r2SCAN meta-GGA predicts that Ti3SnO (space group Pm-3m) has an imaginary part of the dielectric constant due to interband transitions at 3 eV of 14 and an imaginary part of the dielectric constant due to interband transitions at 5 eV of 8.1.
r2SCAN meta-GGA gives SmAg2Ge2 (samarium silver germanide) (space group No. 139) an imaginary part of the dielectric constant due to interband transitions at 3 eV of 12 and an imaginary part of the dielectric constant due to interband transitions at 5 eV of 9.1.